crystal	system	method	remark	result
amorphous mixed oxide of indium, gallium and zinc in the atomic proportions 4:1:1	Zn atom (neighbours O at 1.98, 1.98, 2.03 and 2.05 Å; nearest metal Zn at 3.04 Å; 2.46 Å from the defect) at an O vacancy (charge +2; the missing O was bonded to 3 In and 2 Zn; nearest metals In at 2.3 Å, Zn at 2.5 Å, In at 2.5 Å, Zn at 2.5 Å and In at 2.6 Å)	r²SCAN ΔSCF	not checked against measurements; a learned potential made the glass; includes a lasting rearrangement of the glass; without the cell's charged background, about 0.2 eV higher per unit of positive charge	ΔBE(Zn 2p) relative to the Zn mean in the defect-free film 0.19 eV
Ge(111):H with one H on every top-layer Ge atom, plus 3.2 adsorbed H per nm²	periodic surface cell, 1.25 nm² in area	r²SCAN+rVV10	a rebuilt layer, which a real surface needn't reach; this method missed its lab check on level shifts	highest occupied state of the slab's upper half relative to the vacuum level -4.54 eV; LUMO level of the upper half of the slab relative to vacuum -3.64 eV
bare monoclinic ZrO2(-111)	reaction Zr(SCH3)* + CH3SH(g) → Zr(SCH3)2* + H* (on O) at a top Zr atom (originally bonded to 6 O), 1.33 nm² cell	r²SCAN+rVV10	not checked against measurements; a state may be metastable	reaction energy of ligand uptake -1.35 eV
amorphous In-Ga oxide (In:Ga = 3:1)	In atom (bonded to 5 O and 1 H; to 5 O without the defect; 2.31 Å from the defect) at an O vacancy with one H 2.6 Å away (charge -1; as H on metal; the missing O was bonded to 3 In; the metals nearest to the vacant site are In at 1.6 Å, In at 2.2 Å, In at 2.5 Å, In at 2.8 Å and Ga at 3.0 Å)	DFT-r2SCAN	not checked against measurements; a learned potential made the glass; it may ionize in a larger cell; metals trap two of the electrons, and in HSE06 such forms are almost never as stable as charge +1; without the cell's charged background, about 0.2 eV higher per unit of positive charge; with the core hole its sign may differ	ΔEB(In 1s, initial state) with respect to the pristine-film In average -0.12 eV; initial-state In 1s core-level shift (CLS) from the same atom's binding energy in the pristine structure -0.09 eV
anatase TiO2(001) hydroxylated to 4.7 terminal OH groups/nm²	N atom (bonded to 2 N, and to Ti of the surface) of intact adsorbed benzotriazole, θ = 0.78 nm⁻²	PBEsol ΔSCF on r²SCAN+rVV10 geometries	its lab check passed, but had no case like this; the real surface's full reconstruction is left out	N 1s binding energy (referenced to the vacuum level of the adsorbate-free surface, calibrated to one measured line) 406.44 eV
sphalerite-type cadmium telluride	Ge_Te center	r²SCAN+rVV10	the spin is unsure	no. of unpaired electrons for defect charge +2 0.0; no. of unpaired electrons for defect charge -1 1; no. of unpaired electrons for defect charge -2 0.0
bare W(110)	C atom (in C6H6N; bonded to H and 2 C, and to W of the surface; C-C 1.43 to 1.46 Å, C-surface W 2.49 Å) of the adsorbed product of the step aniline → NHPh* + H* (aniline dissociates at a bond to H), coverage 0.88 per nm²	r²SCAN ΔSCF on r²SCAN+rVV10 geometries	not checked against measurements; the product may have lower forms	core-level C 1s binding-energy shift (relative to C bonded to H and 2 C in gaseous aniline, C-C 1.39 to 1.40 Å, after adding the adsorbate-free surface's work function) -0.45 eV; initial-state part of the C 1s shift (relative to C bonded to H and 2 C in gaseous aniline, C-C 1.39 to 1.40 Å, after adding the adsorbate-free surface's work function) 2.39 eV; final-state (screening) part of the C 1s shift (relative to C bonded to H and 2 C in gaseous aniline, C-C 1.39 to 1.40 Å, after adding the adsorbate-free surface's work function) -2.84 eV
bare (100)-oriented ZrN surface	ordered monolayer of the thiol C4H10S (R-SH → RS* + ½ H2, R = butyl), molecules packed at 3.18 per nm², 1 to a cell	r²SCAN+rVV10 on rev-vdW-DF2 geometries	this kind of calculation missed its lab check; such changes were mostly too negative	work function shift relative to the uncoated surface 0.91 eV
pristine bixbyite-type In2O3(111)	Cl atom (bonded to Mo) of intact adsorbed MoO2Cl2, θ = 0.56 nm⁻²	HSE06 ΔSCF on r²SCAN+rVV10 geometries	its lab check passed, but had no case like this; at best metastable, as a reacted form is lower; less sure, as electrons probably drifted into a level that the hole pulls down	Cl 2p3/2 binding energy (referenced to the vacuum level of the adsorbate-free surface, calibrated to one measured line) 204.35 eV
the aqueous cleavage of the Si-O bond of Si(OH)2F-OH by OH⁻	3 further explicit waters, etchant at 1 mol/L, associative path	PBE0-D3(BJ)/SMD//B3LYP-D4	this method missed its lab check	G(reactant complex) − G(separated reactants) at 25 °C -27.9 kJ/mol; Gibbs free energy of the first transition state (Si-O bond formation) relative to the separated reactants at 25 °C 24.5 kJ/mol; ΔG(INT) vs. separated reactants (adduct, 25 °C) -14.3 kJ/mol; ΔG(separated reactants → TS2) for Si–O bond cleavage with 2 transfers of H at 25 °C 24.6 kJ/mol; ΔG(separated reactants → product complex) at 25 °C -28.1 kJ/mol
orthorhombic Hf0.5Zr0.5O2(100) on amorphous SiO2	Zr atom (bonded to 6 O at 2.06 to 2.21 Å and 1 F at 2.07 Å; bonded to the added F; 1.6 Å into the orthorhombic Hf0.5Zr0.5O2 from the interface) at an O vacancy with added F (charge +1; 0.7 Å into the orthorhombic Hf0.5Zr0.5O2 from the interface) in a stack	DFT-HSE06	one small model of the interface; the alloy is an ordered stand-in	ground-state Zr partial charge from intrinsic atomic orbitals 1.64 e
the reaction Hf(NH3)I2* → Hf(NH2)I2* + H* on Hf/N-terminated HfN(100)	-	harmonic transition-state theory on rev-vdW-DF2	this method missed its lab check on barriers; the barrier may be too low, as DFT didn't follow the whole path	log10 of the forward rate constant in s⁻¹ at 200 °C 7.7; log10 of the forward rate constant in s⁻¹ at 300 °C 8.5; log10 of the forward rate constant in s⁻¹ at 400 °C 9.1; log10 of the reverse reaction rate per site in s⁻¹ at unit coverages and 300 °C -3.1
clean (0001) surface of titanium	C atom (in C6H12NSi2; bonded to H and Si, and to 3 Ti of the surface; one of 3 alike) of reacted SiMe3(NHSiMe3) (split into C6H12NSi2 (on Ti) and 7 × H (on Ti)), θ = 0.84 nm⁻²	PBEsol ΔSCF on r²SCAN+rVV10 geometries	its lab check passed, but had no case like this; other products may be lower	BE(C 1s) relative to the Fermi edge with single-line experimental calibration 282.56 eV
amorphous Ga-Zn oxide (Ga:Zn = 1:1)	10 O atoms (those within 4 Å of the defect) at an O vacancy (charge +2; the missing O was bonded to 2 Ga and 1 Zn; nearest metals Zn at 1.5 Å, Ga at 2.1 Å, Ga at 2.9 Å, Zn at 3.1 Å and Ga at 3.3 Å)	DFT-r2SCAN	not checked against measurements; a learned potential made the glass; includes a lasting rearrangement of the glass; without the cell's charged background, about 0.2 eV higher per unit of positive charge	initial-state contribution to the mean oxygen 1s binding-energy shift from the same atoms in the absence of the defect 0.19 eV
bare (100)-oriented TiC surface	ordered monolayer of the thiol C6H6S (R-SH → RS* + ½ H2, R = phenyl), molecules packed at 4.29 per nm², 2 to a cell	optB88-vdW on rev-vdW-DF2 geometries	not checked against measurements; noisy by about 0.05 eV	bare-surface work function Φ0 4.69 eV
a-Al2O3/a-InGaZn4O7 stack	Zn atom (bonded to 4 O at 1.92 to 2.02 Å; 4.3 Å from the defect's centre; 5.1 Å into the amorphous InGaZn4O7 from the interface) at N on O's site with added H (charge +3; spin moment 1 μB; 5.8 Å into the amorphous InGaZn4O7 from the interface) in a stack	HSE06 ΔSCF	atoms' shifts narrowly missed their lab check; one small model of the interface; the mean of any spin-split line; includes a wider rearrangement of the stack; atoms move off their sites	Zn 2p chemical shift from the average binding energy in the bulk-like region of the amorphous InGaZn4O7 in the absence of the defect 0.76 eV